| Formula | System | Functional | Remark | Result |
|---|---|---|---|---|
| InF3(01-12) | ligand transfer F* + SiBr4 → Br* + SiFBr3, which hands Br to a top In atom (originally bonded to 6 F), 1.17 nm² cell | transition-state theory on HSE06-D3(BJ)//r2SCAN+rVV10 | r2SCAN+rVV10 missed its lab check on barriers | log10 of the rate per vacant site in s⁻¹ for barrier crossing from the gas phase, 1 Torr and 150 °C 2.4; log10 of the rate per vacant site in s⁻¹ for barrier crossing from the gas phase, 1 Torr and 250 °C 2.1; log10 of the rate per vacant site in s⁻¹ for barrier crossing from the gas phase, 1 Torr and 350 °C 1.9; log10 k_ads→TS (s⁻¹) at 150 °C, adsorbed state as reactant 8.5; log10 k_ads→TS (s⁻¹) at 250 °C, adsorbed state as reactant 9.2; log10 k_ads→TS (s⁻¹) at 350 °C, adsorbed state as reactant 9.7 |
| Ni_6 cluster on TiN(111) with F at 100% of the next-layer N sites | - | r2SCAN+rVV10 | an idealized termination; this method missed its lab check; reactions weren't searched for, so a lower one may exist | energy of the surface-bond-breaking configuration relative to the lowest-energy intact configuration -1.22 eV |